DFT results

[DFT-r2SCAN] amorphous Ga-Zn mixed oxide with a molar Ga-to-Zn ratio of 2:1, Ga atom (neighbours O at 1.81, 1.83, 1.89 and 1.92 Å; nearest metal Ga at 2.72 Å; 3.09 Å from the defect) at interstitial H (charge +1; as a hydroxyl; nearest metals Zn at 2.3 Å, Ga at 2.4 Å, Zn at 2.8 Å, Ga at 3.0 Å and Ga at 3.1 Å) (remark: such values missed their lab check; a learned potential made the glass): C_Q(⁷¹Ga) = -24.2 MHz, EFG tensor asymmetry = 0.67
[HSE06 on r2SCAN geometries] a-In–Ga–Zn–O with cation ratio In:Ga:Zn = 1:4:1, Ga atom (bonded to 5 O at 1.81 to 2.04 Å), sample 8, generated by quenching, no defect introduced (remark: such values missed their lab check; a learned potential made the glass): C_Q(⁷¹Ga) = 22.8 MHz
[HSE06 on r2SCAN geometries] amorphous Ga-Zn mixed oxide with a molar Ga-to-Zn ratio of 5:1, Ga atom (bonded to 5 O at 1.88 to 2.02 Å) (the higher in coupling of 2 such), sample 8, generated by quenching, no defect introduced (remark: such values missed their lab check; a learned potential made the glass): C_Q(⁷¹Ga) = 28.6 MHz
[DFT-r2SCAN] amorphous In-Ga mixed oxide with a molar In-to-Ga ratio of 1:5, Ga atom (bonded to 5 O; 3.76 Å from the defect) at an O vacancy (charge +2; the missing O was bonded to 3 Ga; nearest metals Ga at 2.2 Å, Ga at 2.3 Å, Ga at 2.3 Å, Ga at 3.4 Å and In at 3.4 Å) (remark: such values missed their lab check; a learned potential made the glass; the sign means little, as η is near 1): C_Q(⁷¹Ga) = -15.3 MHz, EFG tensor asymmetry = 0.92
[HSE06 on r2SCAN geometries] amorphous Ga-Zn mixed oxide with a molar Ga-to-Zn ratio of 1:1, Ga atom (bonded to 4 O; 3.97 Å from the defect) at an O vacancy holding two H (charge 0; as two H on metals; the missing O was bonded to 2 Ga and 1 Zn; nearest metals Ga at 1.7 Å, Ga at 2.9 Å, Ga at 3.1 Å, Zn at 3.6 Å and Ga at 3.7 Å) (remark: such values missed their lab check; a learned potential made the glass; includes a lasting rearrangement of the glass): C_Q(⁷¹Ga) = -12.1 MHz